Computed values

DFT-PBEsol gives Pd4In3Al in No. 123 a density of states within about 0.2 eV of the Fermi level of 0.336 states/eV per atom, a shear modulus (Hill average) of 42.24 GPa, a Young's modulus (Hill average) of 115.4 GPa, an elastic constant C11 of 180.9 GPa, an elastic constant C12 of 123.2 GPa and an elastic constant C13 of 130.0 GPa.

DFT-HSE06 gives an Y-on-Hf substitution (YHf) (site 2 of 3) in a sheet of Hf3TiS4Se4 (1 in 9) (remark: doubtful) a work function of 6.56 eV.